Calculated properties

formula	system	theory	remark	mean jump distance along the easiest infinite diffusion path [Å]
additional He atom in a-TiN	averaged over cells	r2SCAN on a learned potential's geometries	a learned potential made the glass	2.0